Simulation summary

crystal & symmetry & functional & result \\
\hline
Ba$_{2}$PaBr$_{8}$ & C2/m, monoclinic & r2SCAN+rVV10 & magnitude of the Pa spin magnetic moment with spin-orbit coupling 0.90 μ_B; spin contribution to the total magnetic moment with SOC 0.94 μB per formula unit \\
AgPd$_{2}$Te$_{4}$ & P2/m, monoclinic & r2SCAN+rVV10 & elastic modulus c$_{11}$ 100 GPa; elastic modulus c$_{12}$ 46.7 GPa; elastic modulus c$_{13}$ 47.8 GPa; elastic modulus c$_{22}$ 118 GPa; elastic modulus c$_{23}$ 58.5 GPa; elastic modulus c$_{33}$ 82.3 GPa \\
MgGa2Br2Cl6 & P-3 & r2SCAN+rVV10 & conduction-band effective mass 0.71 m₀ \\
MgH$_{4}$C$_{4}$O$_{6}$ & C2/c, monoclinic & r2SCAN & elastic modulus c$_{11}$ 59.0 GPa; elastic modulus c$_{12}$ 46.6 GPa; elastic modulus c$_{13}$ 33.6 GPa; elastic modulus c$_{22}$ 98.9 GPa; elastic modulus c$_{23}$ 16.6 GPa; elastic modulus c$_{33}$ 72.4 GPa \\
Ca3Pd2Sn7 & Cmmm & r2SCAN & abs. cross section per particle volume (small sphere in water, 400–700 nm) 18 μm²/μm³; abs. cross section per particle volume (small sphere in water, 700–1350 nm) 5.0 μm²/μm³ \\
RbP$_{7}$ & Pbcm, orthorhombic & r2SCAN+rVV10 & m$_{h}$* (∥ c) 0.44 m₀; hole effective mass along the b axis 1.3 m₀; m*$_{h}$,a 1.9 m₀ \\
Sc3Co2NiSn3 & P-62m & r2SCAN & magnitude of the Co quadrupole coupling constant 84.7 MHz; highest-frequency Co NQR line 18.1 MHz; principal component of the electric field gradient at the nickel site 4.84 ×10²¹ V/m²; Ni quadrupolar asymmetry parameter η$_{Q}$ 0.00; magnitude of the Ni quadrupole coupling constant 19.0 MHz; highest-frequency Ni NQR line 9.49 MHz \\
CaCd2As2 & P-3m1 & HSE06 & calculated direct gap E$_{g}$^dir 0.96 eV; calculated band-gap energy (incl. SOC) 0.87 eV \\